[PBEsol] Si: the Si(001) surface with 1 N and 3 O added, structure 3a3f49: energy change from the start = -4.39 eV
[r²SCAN] HfO2: polar orthorhombic HfO2 with 2 La and 2 H added, and 2 Hf and 1 O removed, in charge state −2, structure ce5ac7: energy change from the start = -1.14 eV